## ordered Hf0.5Ti0.5O2 (I41/amd, tetragonal), lattice parameters set to HfZrO4 values
LDA results
calculated band gap: 1.19 eV
lab value: Hf0.5Ti0.5O2 (orthorhombic, Pbcn): optical gap 3.42 eV (film, as deposited, indirect allowed transition, XPS Hf:Ti 0.48:0.52, optical absorption)

## Sn3SSe3Te2, 2D sheet
HSE06 results
calculated band gap: 0.56 eV